Compound & Functional & Shortest bond from adsorbate N to surface W [Å] & C-H bond length within the adsorbate [Å] & C-N bond length within the adsorbate [Å] & N-H bond length within the adsorbate [Å] \\
\hline
CH3NH2 adsorbed on W(110) & rev-vdW-DF2 & 2.29 & 1.10 & 1.48 & 1.03 \\